MoS2Se2Ta (space group #156), pressure: 1.5 GPa | DFT-LDA | average DOS within approximately ±0.2 eV of the Fermi level: 0.433 states/eV per atom
Ta2NbSi6 (space group C222), +4.5% shear strain between [100] and [001] | DFT (PBE) | average DOS within approximately ±0.2 eV of the Fermi level: 0.375 states/eV per atom | E_strain: 12.88 meV/atom | shearing stress: 6.142 GPa